[r2SCAN+rVV10] tetragonal (P42/nmc) ZrO2 with Ga on 12.5% of the cation sites and compensating vacancies on 3.12% of the O sites, clamped to the polar phase's (001) plane at 0% biaxial strain, in its own lowest orientation, one quasi-random Zr28Ga4O62 cell (remark: not checked against measurements; the tetragonal cell is distorted, and is tetragonal only on average): shortest edge length of the pseudo-cubic unit cell = 5.043 angstrom, bpc (apc ≤ bpc ≤ cpc) = 5.076 angstrom, longest pseudocubic axis = 5.262 angstrom
[r2SCAN+rVV10] HfO₂ in the tetragonal P42/nmc phase with 25% tin substitution on the cation sublattice, stress-free, one quasi-random Hf24Sn8O64 cell (remark: not checked against measurements; the tetragonal cell is distorted, and is tetragonal only on average): shortest edge length of the pseudo-cubic unit cell = 5.051 angstrom, bpc (apc ≤ bpc ≤ cpc) = 5.070 angstrom, longest pseudocubic axis = 5.280 angstrom
[r2SCAN] Hf₀.₅Zr₀.₅O₂ in the tetragonal P42/nmc structure with Ga replacing 6.25% of the cations, charge-balanced by vacancies on 1.56% of the O sites, clamped to the polar phase's (001) plane at -3% biaxial strain, in its own lowest orientation, one quasi-random Hf15Zr15Ga2O63 cell (remark: not checked against measurements; the tetragonal cell has distorted in this method): shortest edge length of the pseudo-cubic unit cell = 4.887 angstrom, bpc (apc ≤ bpc ≤ cpc) = 5.106 angstrom, longest pseudocubic axis = 5.288 angstrom
[r2SCAN+rVV10] 6.25% Si-substituted monoclinic HfO₂, P21/c, with dopant layers occupying successive neighbouring cation planes perpendicular to c of the polar phase, stress-free, Hf30Si2O64 cell (remark: not checked against measurements): shortest edge length of the pseudo-cubic unit cell = 5.077 angstrom, bpc (apc ≤ bpc ≤ cpc) = 5.104 angstrom, longest pseudocubic axis = 5.322 angstrom
[LDA] Al-doped antipolar orthorhombic Pbca ZrO₂ with 6.25% Al on the cation sites and 1.56% charge-compensating O vacancies on the O sites, clamped to the polar phase's (001) plane at 0% biaxial strain, in its own lowest orientation, one quasi-random Zr30Al2O63 cell (remark: not checked against measurements): shortest edge length of the pseudo-cubic unit cell = 4.978 angstrom, bpc (apc ≤ bpc ≤ cpc) = 5.000 angstrom, longest pseudocubic axis = 5.190 angstrom
[PBEsol] Y+Ta co-substituted Hf₀.₅Zr₀.₅O₂ with the tetragonal P42/nmc structure (cation-site fractions: 6.25% Y, 6.25% Ta), stress-free, one quasi-random Hf14Zr14Y2Ta2O64 cell (remark: not checked against measurements): shortest edge length of the pseudo-cubic unit cell = 5.067 angstrom, bpc (apc ≤ bpc ≤ cpc) = 5.077 angstrom, longest pseudocubic axis = 5.179 angstrom
[r2SCAN] monoclinic (P21/c) ZrO2 with La on 6.25% of the cation sites, compensating vacancies on 1.56% of the O sites and uncompensated vacancies on 1.56% of the O sites, stress-free, one quasi-random Zr30La2O62 cell (remark: not checked against measurements): shortest edge length of the pseudo-cubic unit cell = 5.166 angstrom, bpc (apc ≤ bpc ≤ cpc) = 5.257 angstrom, longest pseudocubic axis = 5.342 angstrom
[PBEsol] Hf₀.₅Zr₀.₅O₂ in the tetragonal P42/nmc structure with Co replacing 3.12% of the cations, charge-balanced by vacancies on 1.56% of the O sites, stress-free, one quasi-random Zr16Hf15CoO63 cell (remark: not checked against measurements): shortest edge length of the pseudo-cubic unit cell = 5.059 angstrom, bpc (apc ≤ bpc ≤ cpc) = 5.060 angstrom, longest pseudocubic axis = 5.162 angstrom